DFT results

1. zinc oxide, missing zinc atom neighboring a copper-for-zinc substitution (v_Zn–Cu_Zn), charge -1, spin 1, about Cs symmetry, nucleus: Zn with 4 O at 1.94 to 1.99 Å, 3.21 Å from the atom with the most spin, mean of 2 alike: PBEsol on HSE06 geometries (remark: the isotropic part lacks core polarization) isotropic hyperfine coupling constant of ⁶⁷Zn -4.71 MHz, Zn-67 anisotropic HFCC A_dip (A∥ = A_iso + 2A_dip) -0.70 MHz